r2SCAN+rVV10 gives the (010) surface of Ga2NP (space group Cm) (thickness t = 8.8 Å) a computed VBM–CBM gap of 0.88 eV.
PBEsol+D3(BJ) gives Ag3AuMg (space group Cmcm) an average DOS within approximately ±0.2 eV of the Fermi level of 0.300 states/eV per atom.
r²SCAN predicts that the (11-20) surface of MoW2Ta3 (space group P3m1) (thickness t = 4.6 Å) has an E_surf of 2.97 J m⁻².
LDA predicts that Ga4Pd3Ba (space group P4/mmm) has a formation energy of -0.58 eV atom⁻¹.
PBE0@PBE predicts that a neutral sulfur vacancy (VS) (site 1 of 2) in Cd2SSe (space group P3m1) (32-site supercell) has a computed widest band gap in the vicinity of the Fermi level of 2.269 eV and a computed energy gap between occupied and unoccupied states of 2.269 eV.
MS2 gives BaAgO2 (space group P4/mmm) an average DOS within approximately ±0.4 eV of the Fermi level of 0.156 states/eV per atom.
PBEsol predicts that FrAgSnCl2F4 (space group C2) has a shear modulus (VRH average) of 5.66 GPa, an isotropic Young's modulus in the Voigt–Reuss–Hill (VRH) scheme of 15.13 GPa, a highest zone-center phonon frequency of the computed cell of 512.5 cm-1, a ΔH_mix relative to FrAgSnF6 (P312) and FrAgSnCl6 (P312) of -19.29 meV per atom, a ν (Hill average) of 0.337 and a polycrystalline longitudinal elastic wave velocity v_l of 2.302 km s⁻¹.
r2SCAN+D3(BJ) gives Sb3As5Se12 (space group Pm) (remark: doubtful) a direction-averaged hole mass m_h (harmonic mean) of 0.703 m_e.
r2SCAN+rVV10 predicts that Ni5Pd2Co2 (space group C2/m) has an average DOS within approximately ±0.4 eV of the Fermi level of 0.964 states/eV per atom, a near-E_F spin polarization of -73.33 % and a maximum atom-resolved spin moment of 2.080 Bohr magnetons.
r²SCAN predicts that an arsenic substitutional on tin (AsSn) in Sn4Ir4In2Ba (space group I-42m) (1 out of 12) has a lattice parameter along the a axis of 7.137 angstrom, a lattice parameter c of 9.522 angstrom, a ⟨d_NN⟩ (dopant site, 4-fold coordination) of 2.486 angstrom and a relative change in mean atomic volume of -0.881 %.
HSE06 predicts that a neutral Ti-on-P antisite in Ti5P3 (space group P63/mcm) (32-atom cell) has an average DOS within approximately ±0.4 eV of the Fermi level of 0.556 states/eV per atom.
r²SCAN gives a copper substitutional on cobalt (CuCo) in ZnCo2Ge (space group P4/mmm) (1 out of 16) a substitution energy of -0.35 eV.
r²SCAN predicts that the (110) surface of NiRuSc2 (space group P4/mmm) (thickness t = 9.0 Å) has a mean nearest-neighbour distance of 2.642 angstrom, a z_max − z_min of the slab's atomic positions of 6.800 angstrom and a shortest nearest-neighbor distance of 2.571 angstrom.
BLYP gives the (110) surface of Zn2ZrSc (space group P4/mmm) (thickness t = 6.9 Å) an average DOS within approximately ±0.2 eV of the Fermi level of 1.215 states/eV per atom.
N12 gives the (001) surface of pyrite-type GeN2 (space group Pa-3) (thickness t = 7.0 Å) an ionization potential (IP) of 4.77 eV.
PBEsol predicts that a nickel substitutional on vanadium (Ni_{V}) in tetragonal V2ZnO4 (1 out of 8) (remark: not the ground state) has a substitution energy of 2.89 eV.
PBEsol gives the (0001) surface of Mo3CsTe3 (space group P6_3/m) (thickness t = 11.4 Å) a vacuum work function of 4.21 eV.
PBEsol gives the (110) surface of GaCoRhNb (space group F-43m) (thickness t = 6.4 Å) a mean nearest-neighbour distance of 2.513 angstrom, a z_max − z_min of the slab's atomic positions of 4.444 angstrom and a shortest nearest-neighbor distance of 2.433 angstrom.
HISS predicts that the (10-10) surface of Co3Fe2Ge (space group P-3m1) (thickness t = 10.3 Å) has a vacuum work function of 3.72 eV.
r²SCAN gives a sulfur substitutional on iodine (SI) in KRbBrI (space group P4/mmm) (1 out of 8) a lattice parameter along the a axis of 4.925 angstrom, a lattice parameter c of 7.065 angstrom, a ⟨d_NN⟩ (dopant site, 6-fold coordination) of 3.374 angstrom and a relative change in mean atomic volume of -1.614 %.
PBEsol gives a zinc substitutional on palladium (ZnPd) in δ-Al3Pd2 (1 out of 18) a substitution energy of 1.83 eV.
rev-vdW-DF2 predicts that a lanthanum substitutional on scandium (LaSc) (14-fold site) in Sc3Se (space group Pnma) (1 out of 24) has an average DOS within approximately ±0.4 eV of the Fermi level of 1.108 states/eV per atom.
HSE12s gives the (100) surface of RbCl3 (space group P-1) (thickness t = 16.5 Å) a computed direct band gap of 3.726 eV.
optB88-vdW predicts that a selenium substitutional on boron (SeB) in InNiRh2B (space group P2/m) (1 out of 6) (remark: doubtful: it includes the strain energy of another functional's geometry) has a substitution energy of 2.62 eV.
LDA gives the (010) surface of LaO2 (space group Amm2) (thickness t = 3.7 Å) an ionization potential (IP) of 3.93 eV.
BLYP gives Zr substituting for Hf (8-fold site) in Hf5In3 (space group P63/mcm) (1 in 20) an average DOS within approximately ±0.4 eV of the Fermi level of 0.897 states/eV per atom.
HSE06 predicts that a neutral C interstitial in LaCoBC (space group P4/nmm) (32-atom cell, from the pure elements) (remark: doubtful: it includes the strain energy of another functional's geometry) has a ΔE_f of -0.99 eV.
HSE06 predicts that the (11-20) surface of Al2Ga2YLa (space group P-3m1) (thickness t = 6.4 Å) has a computed VBM–CBM gap of 0.00 eV.
SCAN gives a neutral Te vacancy (site 2 of 4) in RbSc5Te8 (space group C2/m) (28-atom cell) (remark: doubtful: the moment doesn't fit the electron count, so bands are partly filled on this k-mesh) a total magnetization of the cell of 1.644 Bohr magnetons and a maximum atom-resolved spin moment of 0.196 Bohr magnetons.
PET-OMAD-S (machine-learned potential) gives a silicon substitutional on arsenic (SiAs) in Sb4AsTe7 (space group P-3m1) (1 out of 4) (remark: doubtful: it includes the strain energy of another functional's geometry) a substitution energy of 0.05 eV.
LDA gives a neutral Ni vacancy (site 1 of 2) in Ti6Ni7Al16 (space group Fm-3m) (29-atom cell, from the pure elements) (remark: doubtful: it includes the strain energy of another functional's geometry) a ΔE_f of 1.91 eV.
HSEsol gives the (11-20) surface of CuNb2CS2 (space group P3m1) (thickness t = 6.6 Å) a vacuum work function of 4.63 eV.